First-principles data

Calculations on BaMg2AuAg [I4mm] with r2SCAN+SOC yield a density of states N(E) averaged over approximately E_F ± 0.4 eV of 0.491 states/eV per atom.
With GGA-PBEsol, we obtain for Pd₆Pt₈CuMn [Cmmm] a density of states N(E) averaged over approximately E_F ± 0.4 eV of 1.195 states/eV per atom, a spin polarization around the Fermi energy of 7.61 %, a largest local spin magnetic moment μ_spin of 3.622 Bohr magnetons and an enthalpy of mixing ΔH_mix from the I4/mmm end members MnPt₄Pd₃ and CuPt₄Pd₃ of 2.076 meV atom⁻¹.
Calculations on H replacing Ge (site 2 of 5) in Si₆CGe₅ [Pm] (1 in 20) with GFN1-xTB (tight binding) yield a density of states N(E) averaged over approximately E_F ± 0.4 eV of 0.166 states/eV per atom.
With GGA-PBEsol, we obtain for a neutral vacant La site in Ru₂LaGeSi [I4mm] (25-atom cell) a density of states N(E) averaged over approximately E_F ± 0.4 eV of 0.539 states/eV per atom.
With r2SCAN meta-GGA, we obtain for Al substituting for Ga in Co3GaC [Pm-3m] (1 in 7) a density of states N(E) averaged over approximately E_F ± 0.4 eV of 0.717 states/eV per atom.
With AM05, we obtain for Pd₇Ca [Fm3̄m] a density of states N(E) averaged over approximately E_F ± 0.4 eV of 1.188 states/eV per atom.
Calculations on TiNi3Si8 [R-3m] with optB88-vdW yield a density of states N(E) averaged over approximately E_F ± 0.4 eV of 0.402 states/eV per atom.
With HISS, we obtain for a neutral vacant B site in W₃B₂ [P4/mbm] (30-atom cell) a density of states N(E) averaged over approximately E_F ± 0.4 eV of 0.322 states/eV per atom.